CsMn6Ir4As2 (I4/mmm) was studied in DFT-r2SCAN, where its weighted surface energy γ̄ (Wulff shape) equals 0.68 J m-2, its fractional area of the dominant set of symmetry-equivalent faces on the Wulff polyhedron equals 70 %, its flatness of the Wulff polyhedron equals 4.51, its elongation of the equilibrium crystal shape equals 1, its Wulff crystal sphericity equals 0.65 and its energy of formation for a particle 5 nanometres in size equals -0.371 eV atom⁻¹.
FeGaO3 (R-3) (face: (3 -1 4)) was studied in r²SCAN+U+rVV10, where its weighted surface energy γ̄ (Wulff shape) equals 1.66 J m-2, its fractional area of the dominant set of symmetry-equivalent faces on the Wulff polyhedron equals 29 %, its flatness of the Wulff polyhedron equals 1.11, its elongation of the equilibrium crystal shape equals 1, its Wulff crystal sphericity equals 0.95 and its energy of formation for a particle 5 nanometres in size equals -1.786 eV atom⁻¹.
Within r²SCAN+rVV10, Li2Ni12As7 (P-6) (face: (0 0 1)) is found to have a weighted surface energy γ̄ (Wulff shape) of 1.28 J m-2, a fractional area of the dominant set of symmetry-equivalent faces on the Wulff polyhedron of 37 %, a flatness of the Wulff polyhedron of 1, an elongation of the equilibrium crystal shape of 1.05, a Wulff crystal sphericity of 0.96 and an energy of formation for a particle 5 nanometres in size of -0.244 eV atom⁻¹.
CaGeAs (P4/nmm) was studied in r²SCAN+rVV10, where its weighted surface energy γ̄ (Wulff shape) equals 0.48 J m-2, its fractional area of the dominant set of symmetry-equivalent faces on the Wulff polyhedron equals 63 %, its flatness of the Wulff polyhedron equals 1.16, its elongation of the equilibrium crystal shape equals 1, its Wulff crystal sphericity equals 0.80 and its energy of formation for a particle 5 nanometres in size equals -0.654 eV atom⁻¹.
Within DFT-r2SCAN, Hf3PbB (Pm-3m) is found to have a weighted surface energy γ̄ (Wulff shape) of 1.70 J m-2, a fractional area of the dominant set of symmetry-equivalent faces on the Wulff polyhedron of 54 %, a flatness of the Wulff polyhedron of 1, an elongation of the equilibrium crystal shape of 1, a Wulff crystal sphericity of 0.93 and an energy of formation for a particle 5 nanometres in size of -0.051 eV atom⁻¹.
ThCr2Si2-type BaRu2As2 was studied in DFT-r2SCAN, where its weighted surface energy γ̄ (Wulff shape) equals 1.08 J m-2, its fractional area of the dominant set of symmetry-equivalent faces on the Wulff polyhedron equals 31 %, its flatness of the Wulff polyhedron equals 1.83, its elongation of the equilibrium crystal shape equals 1, its Wulff crystal sphericity equals 0.90 and its energy of formation for a particle 5 nanometres in size equals -0.620 eV atom⁻¹.
Ti5CuSb3 (P63/mcm) (face: (0 0 1)) was studied in DFT-r2SCAN, where its weighted surface energy γ̄ (Wulff shape) equals 1.33 J m-2, its fractional area of the dominant set of symmetry-equivalent faces on the Wulff polyhedron equals 56 %, its flatness of the Wulff polyhedron equals 1, its elongation of the equilibrium crystal shape equals 1.12, its Wulff crystal sphericity equals 0.93 and its energy of formation for a particle 5 nanometres in size equals -0.360 eV atom⁻¹.
CsNi4CuSnS2 (P4/mmm) was studied in r²SCAN+rVV10, where its weighted surface energy γ̄ (Wulff shape) equals 0.82 J m-2, its fractional area of the dominant set of symmetry-equivalent faces on the Wulff polyhedron equals 35 %, its flatness of the Wulff polyhedron equals 1.84, its elongation of the equilibrium crystal shape equals 1, its Wulff crystal sphericity equals 0.89 and its energy of formation for a particle 5 nanometres in size equals -0.387 eV atom⁻¹.
CsZr10O4N8 (P21/m) was studied in DFT-r2SCAN, where its weighted surface energy γ̄ (Wulff shape) equals 0.58 J m-2, its fractional area of the dominant set of symmetry-equivalent faces on the Wulff polyhedron equals 75 %, its flatness of the Wulff polyhedron equals 5.81, its elongation of the equilibrium crystal shape equals 1, its Wulff crystal sphericity equals 0.57 and its energy of formation for a particle 5 nanometres in size equals -2.200 eV atom⁻¹.
Within DFT-r2SCAN, LiZr3Pt2N (Fd-3m) is found to have a weighted surface energy γ̄ (Wulff shape) of 1.61 J m-2, a flatness of the Wulff polyhedron of 1, an elongation of the equilibrium crystal shape of 1, a Wulff crystal sphericity of 0.93 and an energy of formation for a particle 5 nanometres in size of -1.009 eV atom⁻¹.
Within DFT-PBEsol, Hf5In2B8 (P-6m2) is found to have a weighted surface energy γ̄ (Wulff shape) of 1.06 J m-2, a fractional area of the dominant set of symmetry-equivalent faces on the Wulff polyhedron of 74 %, a flatness of the Wulff polyhedron of 5.46, an elongation of the equilibrium crystal shape of 1, a Wulff crystal sphericity of 0.59 and an energy of formation for a particle 5 nanometres in size of -0.720 eV atom⁻¹.
Within DFT-r2SCAN, Li2Al2TiSi3O12 (P21) is found to have a weighted surface energy γ̄ (Wulff shape) of 0.37 J m-2, a fractional area of the dominant set of symmetry-equivalent faces on the Wulff polyhedron of 83 % and a flatness of the Wulff polyhedron of 8.6.